Computed values

1. tetragonal diplatinum silicide, Ge at infinite dilution: r²SCAN solution energy of Ge on the Si site -0.81 eV, heat of solution of germanium on the silicon sublattice at the solubility limit 0.05 eV, misfit volume of substitutional germanium on the silicon sublattice 3.4 Å3, solute–vacancy binding energy of Ge substituting for Si -0.01 eV
2. InTi2N MAX phase: r2SCAN+rVV10, quasi-harmonic to first order r²SCAN orientation-averaged coefficient of linear thermal expansion at 300 K 8.7 ppm/°C, r2SCAN average linear TEC in the range 300–1000 K 10.0 ppm/°C, r2SCAN Grüneisen parameter γ at 300 K 1.60, thermal pressure coefficient αK_T at 300 K calculated with r²SCAN 3.91 MPa/K